rSCAN predicts that Bi₂S₂SnTe₂ (space group I4̄m2, #119) (remark: doubtful: it includes the strain energy of another functional's geometry) has an E_f of -0.16 eV per atom.
PBE+D3(BJ) gives W2SnReS8 (space group P3m1) an E_f of -0.57 eV per atom.
r²SCAN predicts that triclinic B₂Mg₂O₅ (remark: doubtful: it includes the strain energy of another functional's geometry) has an E_f of -2.89 eV per atom.
PBE+D3 gives As₂Ga₄PSb (space group I4̄2m, #121) an E_f of -0.31 eV per atom.
PBEsol predicts that CdMnTe₂ (space group Pmn2₁, #31) (remark: not the ground state) has an E_f of -0.13 eV per atom.
PBE gives Sr2LaNbO6 (space group P4/mmm) an E_f of -2.68 eV per atom.
PBE+U gives LiMnZrF7 (space group Cmcm) an E_f of -3.48 eV per atom.
PET-OMat-S (machine-learned potential) gives 19H-CSi (space group P3m1, #156) an E_f of -0.26 eV per atom. As measured, CSi (β, cubic, F-43m) has a formation enthalpy of -65.3 kJ/mol (298 K).